RPBE gives interstitial H at the Σ3 (111)[1-10] symmetric tilt grain boundary in CsCl-type NiAl (solute coverage of 1.76 nm⁻²) (remark: not checked against measurements) an E_seg at the most stable site vs. the same site type in bulk NiAl (negative if bound) of -0.60 eV.